{"compound": "HfTi5Si6", "space_group": "#47", "system": "at 5 GPa", "method": "PET-MAD-S 1.6 (machine-learned potential)", "volume [Å³ per atom]": 14.4}
{"compound": "Sn3S2Se4", "system": "freestanding sheet, +0.8% biaxial strain in its plane", "method": "HSE06 hybrid DFT", "calculated smallest direct gap [eV]": 1.604}
{"compound": "Mn3PtO", "space_group": "#115", "system": "on the lattice of Mn3PtN", "method": "GGA-PBEsol", "density of states within about 0.4 eV of the Fermi level [states/eV per atom]": 1.015, "largest spin moment on one atom [μB]": 2.930}
{"compound": "alpha-tungstic oxide", "space_group": "#129", "method": "GGA-PBE", "calculated smallest direct gap [eV]": 0.607, "experiment": "WO3 (P21/c): smallest direct gap = 3.5 eV (direct optical gap, photoelectrochemical)"}
{"compound": "InAlSb2", "space_group": "#115", "system": "-0.75% biaxial strain in the (001) plane", "method": "GGA-PBE", "energy relative to the unstrained cell [meV/atom]": 0.794, "mean in-plane stress, positive in tension [GPa]": -0.510}
{"compound": "alpha-elemental tin", "space_group": "#227", "method": "rSCAN", "Poisson's ratio (Hill average)": 0.255, "Vickers hardness (empirical estimate) [GPa]": 3.765, "longitudinal speed of sound in a polycrystal [km/s]": 3.693, "transverse speed of sound in a polycrystal [km/s]": 2.119, "elastic Debye temperature [K]": 213.2, "experiment": "Debye temperature = 210 K (gray, calorimetric, low-temperature limit); Sn (I41/amd): Poisson's ratio = 0.33 (293 K, annealed), longitudinal speed of sound = 3.43 km/s, transverse speed of sound = 1.7 km/s (isotropic); Sn (body-centred tetragonal, I41/amd): Knoop hardness = 7 kgf/mm²"}
{"compound": "Sc2YAlO6", "space_group": "#146", "method": "MACE-MPA-0 (machine-learned potential)", "remark": "without LO-TO splitting", "top optical phonon [cm⁻¹]": 631}
{"compound": "Cu4In3Sn", "space_group": "#25", "system": "+2% uniaxial strain along [100], other dimensions held", "method": "GGA-PBE", "mean distance to the nearest neighbour [Å]": 2.662, "shortest distance from Sn to its first shell of neighbours [Å]": 2.777, "longest distance from Sn to its first shell of neighbours [Å]": 2.843}